1. Ru(0001)-(1×1)-H with H in all fcc hollows, C atom (in a molecule with no bond to the surface; bonded to H and 2 C; one of 5 alike) of intact adsorbed benzaldehyde, coverage 0.99 per nm²: r²SCAN ΔSCF on r²SCAN+rVV10 geometries (remark: not checked against measurements; a charge-transfer final state, so the main line may lie higher) core-level C 1s binding-energy shift (relative to C bonded to H and 2 C in gaseous benzaldehyde, a mean over 5 such atoms, after adding the adsorbate-free surface's work function) -1.67 eV, final-state (screening) part of the C 1s shift (relative to C bonded to H and 2 C in gaseous benzaldehyde, a mean over 5 such atoms, after adding the adsorbate-free surface's work function) -1.92 eV
2. NH-terminated TiN(111) (1 ML of NH on the sites of the next N layer), C atom (bonded to H, O and 2 C) of intact adsorbed AlMe2(OiPr), coverage 1.08 per nm²: r²SCAN ΔSCF on r²SCAN+rVV10 geometries (remark: not checked against measurements; an idealized termination; the hole is probably overscreened in this small cell) core-level C 1s binding-energy shift (relative to C bonded to H, O and 2 C in gaseous AlMe2(OiPr), after adding the adsorbate-free surface's work function) -2.28 eV, final-state (screening) part of the C 1s shift (relative to C bonded to H, O and 2 C in gaseous AlMe2(OiPr), after adding the adsorbate-free surface's work function) -1.10 eV